Simulation summary

At the r2SCAN meta-GGA level, Bi8O8Te3S (space group P4/mmm) (+3% shear strain between [110] and [001]) shows a mean nearest-neighbour (NN) spacing of 2.511 Å, a shortest bond length from O to its first coordination sphere of 2.291 Å and a longest center-to-vertex distance in the O coordination polyhedron of 2.381 Å.

At the HSE06 hybrid DFT level, HgS2Se2Zn3 (space group R3m, rhombohedral) ((0001) biaxial strain, ε∥ = +2%, ε⊥ = 0) shows a mean nearest-neighbour (NN) spacing of 2.437 Å, a shortest bond length from S to its first coordination sphere of 2.360 Å and a longest center-to-vertex distance in the S coordination polyhedron of 2.457 Å.

At the r2SCAN meta-GGA level, CuHg2InS4 (space group Cm) (-3.6% biaxial strain in the (100) plane, other dimensions held) shows a mean nearest-neighbour (NN) spacing of 2.353 Å, a shortest bond length from S to its first coordination sphere of 2.240 Å and a longest center-to-vertex distance in the S coordination polyhedron of 2.588 Å.

According to r2SCAN meta-GGA, In2SSn (space group I-42d, tetragonal) ((001) biaxial strain, ε∥ = +4.5%, ε⊥ = 0) has a mean nearest-neighbour (NN) spacing of 2.778 Å, a shortest bond length from Sn to its first coordination sphere of 2.860 Å and a longest center-to-vertex distance in the Sn coordination polyhedron of 2.860 Å.

At the r2SCAN meta-GGA level, Ag7Cd (space group Fm-3m) (on the lattice of Ag7In) shows a mean nearest-neighbour (NN) spacing of 2.930 Å and a ⟨dNN⟩ (Cd site, 12-fold coordination) of 2.930 Å.

At the r2SCAN meta-GGA level, O8Pt3 (space group R-3, rhombohedral) ((0001) biaxial strain, ε∥ = +2%, ε⊥ = 0) shows a mean nearest-neighbour (NN) spacing of 1.957 Å, a shortest bond length from O to its first coordination sphere of 1.931 Å and a longest center-to-vertex distance in the O coordination polyhedron of 2.075 Å.

At the r2SCAN meta-GGA level, CoMo5Pd3Pt (space group Pmm2, orthorhombic) (constrained to the Cu5CoPd3Pt lattice) shows a mean nearest-neighbour (NN) spacing of 2.568 Å and a ⟨dNN⟩ (Mo site, 12-fold coordination) of 2.645 Å.

According to DFT (PBEsol), Ca2N3V2 (space group C2/m, monoclinic) (constrained to the Ca2Fe2N3 lattice) has a mean nearest-neighbour (NN) spacing of 1.990 Å and a ⟨dNN⟩ (V site, 4-fold coordination) of 1.906 Å.

According to r2SCAN meta-GGA, Au9CuNi2 (space group Cmmm, orthorhombic) (constrained to the Au9CuAg2 lattice) has a mean nearest-neighbour (NN) spacing of 2.744 Å and a ⟨dNN⟩ (Ni site, 12-fold coordination) of 2.768 Å.

At the r2SCAN meta-GGA level, Rh5Pd2Zn (space group I4/mmm) (on the lattice of Pt5Pd2Zn) shows a mean nearest-neighbour (NN) spacing of 2.736 Å and a ⟨dNN⟩ (Rh site, 12-fold coordination) of 2.760 Å.

At the HSE06 hybrid DFT level, Ba2CoNbO6 (space group Fm-3m, cubic) (constrained to the Sr2CoNbO6 lattice) shows a mean nearest-neighbour (NN) spacing of 2.083 Å and a ⟨dNN⟩ (Ba site, 12-fold coordination) of 2.739 Å.

According to HSE06 hybrid DFT, O12Ti3Y4 (space group R-3, rhombohedral) (constrained to the La4Ti3O12 lattice) has a mean nearest-neighbour (NN) spacing of 2.031 Å and an average distance from the Y site to its first coordination shell of 2.483 Å.

At the r2SCAN meta-GGA level, Co3Nb2NiSi6 (space group R3m, rhombohedral) (constrained to the V2Co3NiSi6 lattice) shows a mean nearest-neighbour (NN) spacing of 2.259 Å and a ⟨dNN⟩ (Nb site, 10-fold coordination) of 2.677 Å.

According to r²SCAN+D3(BJ), C4H5N3O5 (space group P-1, triclinic) ((001) biaxial strain, ε∥ = -3.6%, ε⊥ = 0) has a mean nearest-neighbour (NN) spacing of 1.140 Å, a shortest bond length from N to its first coordination sphere of 1.035 Å and a longest center-to-vertex distance in the N coordination polyhedron of 1.350 Å.

According to HSE06 hybrid DFT, hafnium germanate (space group I-4m2, tetragonal) (constrained to the TiGeO4 lattice) has a mean nearest-neighbour (NN) spacing of 1.850 Å and a ⟨dNN⟩ (Hf site, 6-fold coordination) of 1.998 Å.

At the r2SCAN meta-GGA level, In5S3Sb3 (space group Pmm2, orthorhombic) (constrained to the In5As3S3 lattice) shows a mean nearest-neighbour (NN) spacing of 2.527 Å and a ⟨dNN⟩ (Sb site, 4-fold coordination) of 2.718 Å.

At the r²SCAN+D3(BJ) level, phosphorus (space group Fmmm, orthorhombic) (at 3 GPa) (remark: doubtful: the k-mesh, or the interpolation on it, may be too coarse) shows a mean nearest-neighbour (NN) spacing of 2.269 Å and an average distance from the P site to its first coordination shell of 2.269 Å.

At the HSE06 hybrid DFT level, Br2CsH (space group I4/mcm, tetragonal) (applied [110]–[001] shear of +1.5%) shows a mean nearest-neighbour (NN) spacing of 2.215 Å, a shortest bond length from Cs to its first coordination sphere of 3.763 Å and a longest center-to-vertex distance in the Cs coordination polyhedron of 3.810 Å.

At the r2SCAN meta-GGA level, As3WY (space group P21/m, monoclinic) ((001) biaxial strain, ε∥ = -1.5%, ε⊥ = 0) shows a mean nearest-neighbour (NN) spacing of 2.484 Å, a shortest bond length from W to its first coordination sphere of 2.354 Å and a longest center-to-vertex distance in the W coordination polyhedron of 2.613 Å.

According to r2SCAN meta-GGA, FeCo2B (space group Pnma) (+2.4% biaxial strain in the (010) plane, other dimensions held) has a mean nearest-neighbour (NN) spacing of 2.086 Å, a shortest bond length from Fe to its first coordination sphere of 2.180 Å and a longest center-to-vertex distance in the Fe coordination polyhedron of 2.197 Å.

At the r2SCAN meta-GGA level, BiNiRhSbSr (space group P4/nmm, tetragonal) (applied [100]–[001] shear of +2.25%) shows a mean nearest-neighbour (NN) spacing of 2.736 Å, a shortest bond length from Bi to its first coordination sphere of 2.680 Å and a longest center-to-vertex distance in the Bi coordination polyhedron of 2.706 Å.

At the DFT (PBEsol) level, GeMn3 (space group Pm-3m, cubic) (applied [001]–[110] shear of +1.5%) shows a mean nearest-neighbour (NN) spacing of 2.527 Å, a shortest bond length from Ge to its first coordination sphere of 2.527 Å and a longest center-to-vertex distance in the Ge coordination polyhedron of 2.554 Å.

According to DFT (PBEsol), rhombohedral Cr2Se3 (space group R-3) (-3% biaxial strain in the (0001) plane, other dimensions held) has a mean nearest-neighbour (NN) spacing of 2.448 Å, a shortest bond length from Se to its first coordination sphere of 2.443 Å and a longest center-to-vertex distance in the Se coordination polyhedron of 2.535 Å.

According to HSE06+D3, Br6C6 (space group P21/c, monoclinic) ((100) biaxial strain, ε∥ = +1.5%, ε⊥ = 0) has a mean nearest-neighbour (NN) spacing of 1.634 Å, a shortest bond length from C to its first coordination sphere of 1.397 Å and a longest center-to-vertex distance in the C coordination polyhedron of 1.397 Å.

At the r2SCAN meta-GGA level, Co3CrS4 (space group P-43m, cubic) ((001) biaxial strain, ε∥ = +2%, ε⊥ = 0) shows a mean nearest-neighbour (NN) spacing of 2.170 Å, a shortest bond length from Co to its first coordination sphere of 2.203 Å and a longest center-to-vertex distance in the Co coordination polyhedron of 2.205 Å.

According to DFT (PBEsol), Ir3Mg4 (space group R-3m) (on the lattice of Ir3In4) has a mean nearest-neighbour (NN) spacing of 2.716 Å and an average distance from the Mg site to its first coordination shell of 2.974 Å.

According to r2SCAN meta-GGA, C2Cr3N5Ti4 (space group R3m, rhombohedral) (constrained to the Hf4Cr3C2N5 lattice) has a mean nearest-neighbour (NN) spacing of 2.169 Å and a ⟨dNN⟩ (Ti site, 6-fold coordination) of 2.203 Å.

According to HSE06 hybrid DFT, t-hafnium oxide (+1.6% axial strain along [110] at fixed cross-section) has a mean nearest-neighbour (NN) spacing of 2.059 Å, a shortest bond length from O to its first coordination sphere of 2.059 Å and a longest center-to-vertex distance in the O coordination polyhedron of 2.612 Å.

According to DFT (PBEsol), Co2Ge2NiRu (space group P3m1, trigonal) (constrained to the RuCo2NiSi2 lattice) has a mean nearest-neighbour (NN) spacing of 2.360 Å and a ⟨dNN⟩ (Ge site, 14-fold coordination) of 2.602 Å.

According to r2SCAN meta-GGA, NiSn2Y (space group Cmcm, orthorhombic) (constrained to the YNiGe2 lattice) has a mean nearest-neighbour (NN) spacing of 2.479 Å and an average distance from the Sn site to its first coordination shell of 2.401 Å.

At the DFT (PBEsol) level, Fe3CoPt2Ni2 (space group Pmmm) (+1.5% uniaxial strain along [100], other dimensions held) shows a mean nearest-neighbour (NN) spacing of 2.558 Å, a shortest bond length from Fe to its first coordination sphere of 2.545 Å and a longest center-to-vertex distance in the Fe coordination polyhedron of 2.609 Å.

According to r²SCAN+D3(BJ), NbO5V (space group P4/nmm, tetragonal) (+1.5% axial strain along [100] at fixed cross-section) has a mean nearest-neighbour (NN) spacing of 1.781 Å, a shortest bond length from V to its first coordination sphere of 1.608 Å and a longest center-to-vertex distance in the V coordination polyhedron of 1.608 Å.